1. N2NbV [Pmm2], superlattice, 1/1 stacking: PBEsol (remark: doubtful) directionally averaged bare plasma frequency 1.639 eV